First-principles data

| Formula | Case | Method | Remark | Result |
|---|---|---|---|---|
| trimethyl(pyrrolidino)silane adsorbed on hydroxylated α-Al2O3(0001), with 15.3 bridging OH per nm² | adsorbed without dissociation, 0.73/nm² | r2SCAN+rVV10 | - | deformation energy of the substrate 0.03 eV; adsorbate distortion energy 0.06 eV; ΔE<sub>int</sub> of the deformed adsorbate and slab -0.98 eV; nonlocal correlation contribution to the adsorption energy (dispersion) -0.53 eV |
| benzene adsorbed on Si(100)-(2×1), with one Cl on each dimer atom | coverage 0.85 per nm², intact | r2SCAN+rVV10 | - | deformation energy of the substrate 0.00 eV; adsorbate distortion energy 0.00 eV; ΔE<sub>int</sub> of the deformed adsorbate and slab -0.29 eV; nonlocal correlation contribution to the adsorption energy (dispersion) -0.20 eV |
| (dimethylamino)trimethylsilane adsorbed on clean Cu(100) | adsorbed without dissociation, 0.99/nm² | r2SCAN+rVV10 | - | deformation energy of the substrate 0.14 eV; adsorbate distortion energy 0.19 eV; ΔE<sub>int</sub> of the deformed adsorbate and slab -1.40 eV; nonlocal correlation contribution to the adsorption energy (dispersion) -0.60 eV |
| Ti(OMe)4 adsorbed on hydroxylated monoclinic HfO2(-111), with 2.3 terminal OH and 2.3 bridging OH per nm² | adsorbed without dissociation, 0.76/nm² | r2SCAN+rVV10 | a bond of the surface opens | deformation energy of the substrate 0.77 eV; adsorbate distortion energy 0.92 eV; ΔE<sub>int</sub> of the deformed adsorbate and slab -5.57 eV; nonlocal correlation contribution to the adsorption energy (dispersion) -0.78 eV |
| WCl<sub>5</sub> on hydroxylated α-cristobalite SiO<sub>2</sub>(101) with 4.9 Q3 silanols per nm² | adsorbed without dissociation, 0.61/nm² | r2SCAN+rVV10 | - | deformation energy of the substrate 0.23 eV; adsorbate distortion energy 0.50 eV; ΔE<sub>int</sub> of the deformed adsorbate and slab -1.82 eV; nonlocal correlation contribution to the adsorption energy (dispersion) -0.43 eV; ΔE<sub>ZPE</sub> on adsorption 0.02 eV; highest harmonic wavenumber of the adsorbate 399 cm⁻¹ |
| HfCl<sub>4</sub> on H-precovered Ru(0001) at one monolayer, H in fcc hollows | adsorbed without dissociation, 0.99/nm² | r2SCAN+rVV10 | - | deformation energy of the substrate 0.00 eV; adsorbate distortion energy 0.00 eV; ΔE<sub>int</sub> of the deformed adsorbate and slab -0.50 eV; nonlocal correlation contribution to the adsorption energy (dispersion) -0.40 eV; ΔE<sub>ZPE</sub> on adsorption 0.01 eV; highest harmonic wavenumber of the adsorbate 399 cm⁻¹ |
| Mo(NMe2)4 adsorbed on amorphous Si2N2O with 1.7 NH2, 3.4 OH and 3.4 NH per nm² | adsorbed without dissociation, 0.85/nm² | r2SCAN+rVV10 | one small patch, and a learned potential made the glass; the surface is metastable, as it has a lower form | deformation energy of the substrate 0.17 eV; adsorbate distortion energy 0.09 eV; ΔE<sub>int</sub> of the deformed adsorbate and slab -1.09 eV; nonlocal correlation contribution to the adsorption energy (dispersion) -0.62 eV |
| NH<sub>2</sub> adsorbed on the hydroxylated (10-10) surface of wurtzite ZnO carrying 3.0 terminal OH, 3.0 bridging OH and 3.0 H<sub>2</sub>O per nm² | adsorbed without dissociation, 0.75/nm² | r2SCAN+rVV10 | - | deformation energy of the substrate 0.34 eV; adsorbate distortion energy 0.02 eV; ΔE<sub>int</sub> of the deformed adsorbate and slab -0.89 eV; nonlocal correlation contribution to the adsorption energy (dispersion) -0.15 eV; ΔE<sub>ZPE</sub> on adsorption 0.14 eV; highest harmonic wavenumber of the adsorbate 3505 cm⁻¹ |
| atomic Cl adsorbed on hydroxylated monoclinic ZrO2(001), with 7.5 bridging OH per nm² | coverage 0.93 per nm² | r2SCAN+rVV10 | - | deformation energy of the substrate 0.54 eV; ΔE<sub>int</sub> of the deformed adsorbate and slab -1.88 eV; nonlocal correlation contribution to the adsorption energy (dispersion) -0.17 eV; ΔE<sub>ZPE</sub> on adsorption 0.03 eV; highest harmonic wavenumber of the adsorbate 283 cm⁻¹ |
| Hf(OiPr)4 adsorbed on TiN(111), with a full layer of O in the places of the next N, and H on one O in three | coverage 0.62 per nm², intact | r2SCAN+rVV10 | an idealized termination | deformation energy of the substrate 0.91 eV; adsorbate distortion energy 1.12 eV; ΔE<sub>int</sub> of the deformed adsorbate and slab -4.78 eV; nonlocal correlation contribution to the adsorption energy (dispersion) -1.11 eV |
| octafluorocyclobutane adsorbed on β-Si3N4(0001) with 6.0 F and 6.0 NH per nm² | coverage 0.67 per nm², intact | r2SCAN+rVV10 | - | deformation energy of the substrate 0.00 eV; adsorbate distortion energy 0.01 eV; ΔE<sub>int</sub> of the deformed adsorbate and slab -0.52 eV; nonlocal correlation contribution to the adsorption energy (dispersion) -0.34 eV |
| EtNH2 adsorbed on bare Rh(111) | adsorbed without dissociation, 1.01/nm² | r2SCAN+rVV10 | - | deformation energy of the substrate 0.07 eV; adsorbate distortion energy 0.05 eV; ΔE<sub>int</sub> of the deformed adsorbate and slab -1.70 eV; nonlocal correlation contribution to the adsorption energy (dispersion) -0.38 eV |
| hexafluoroacetylacetone (enol) adsorbed on bare AlN(10-10) | adsorbed without dissociation, 1.08/nm² | r2SCAN+rVV10 | at best metastable, as a reacted form is lower in r2SCAN+rVV10 | deformation energy of the substrate 1.43 eV; adsorbate distortion energy 3.99 eV; ΔE<sub>int</sub> of the deformed adsorbate and slab -9.00 eV; nonlocal correlation contribution to the adsorption energy (dispersion) -0.67 eV |
| acetic acid adsorbed on 4H-SiC(0001), with one H on each top Si atom | adsorbed without dissociation, 1.02/nm² | r2SCAN+rVV10 | - | deformation energy of the substrate 0.00 eV; adsorbate distortion energy 0.00 eV; ΔE<sub>int</sub> of the deformed adsorbate and slab -0.23 eV; nonlocal correlation contribution to the adsorption energy (dispersion) -0.17 eV |
| (benzene)(1,3-cyclohexadiene)ruthenium adsorbed on bare RuO2(110) | adsorbed without dissociation, 0.85/nm² | r2SCAN+rVV10 | partly dissociated, with a bond stretched by over 18%; the slab's magnetism is unchecked; the slab's magnetism is probably much exaggerated; at best metastable, as a reacted form is lower in r2SCAN+rVV10 | deformation energy of the substrate 0.37 eV; adsorbate distortion energy 2.44 eV; ΔE<sub>int</sub> of the deformed adsorbate and slab -4.60 eV; nonlocal correlation contribution to the adsorption energy (dispersion) -0.93 eV |
| SiH3(NEt2) adsorbed on hydroxylated anatase TiO2(001), with 4.7 terminal OH per nm² | adsorbed without dissociation, 0.78/nm² | r2SCAN+rVV10 | the real surface's reconstruction is left out; at best metastable, as a reacted form is lower in r2SCAN+rVV10 | deformation energy of the substrate 1.50 eV; adsorbate distortion energy 2.53 eV; ΔE<sub>int</sub> of the deformed adsorbate and slab -4.97 eV; nonlocal correlation contribution to the adsorption energy (dispersion) -0.62 eV |
| MoO<sub>2</sub>Cl<sub>2</sub> on the fluorinated (111) surface of bixbyite Y<sub>2</sub>O<sub>3</sub> carrying 3.1 bridging F atoms per nm² | adsorbed without dissociation, 0.52/nm² | r2SCAN+rVV10 | at best metastable, as a reacted form is lower in r2SCAN+rVV10 | deformation energy of the substrate 1.07 eV; adsorbate distortion energy 1.58 eV; ΔE<sub>int</sub> of the deformed adsorbate and slab -5.26 eV; nonlocal correlation contribution to the adsorption energy (dispersion) -0.39 eV; ΔE<sub>ZPE</sub> on adsorption 0.04 eV; highest harmonic wavenumber of the adsorbate 941 cm⁻¹ |
| H2S adsorbed on bare Ni(111) | coverage 1.20 per nm², intact | r2SCAN+rVV10 | at best metastable, as a reacted form is lower in r2SCAN+rVV10 | deformation energy of the substrate 0.11 eV; adsorbate distortion energy 0.02 eV; ΔE<sub>int</sub> of the deformed adsorbate and slab -1.02 eV; nonlocal correlation contribution to the adsorption energy (dispersion) -0.24 eV; ΔE<sub>ZPE</sub> on adsorption 0.07 eV; highest harmonic wavenumber of the adsorbate 2468 cm⁻¹ |
| CH<sub>4</sub> on an initially clean (110) surface of In<sub>0.5</sub>Ga<sub>0.5</sub>As | adsorbed without dissociation, 0.69/nm² | r2SCAN+rVV10 | the alloy is an ordered stand-in | deformation energy of the substrate 0.00 eV; adsorbate distortion energy 0.00 eV; ΔE<sub>int</sub> of the deformed adsorbate and slab -0.22 eV; nonlocal correlation contribution to the adsorption energy (dispersion) -0.12 eV; ΔE<sub>ZPE</sub> on adsorption 0.02 eV; highest harmonic wavenumber of the adsorbate 3137 cm⁻¹ |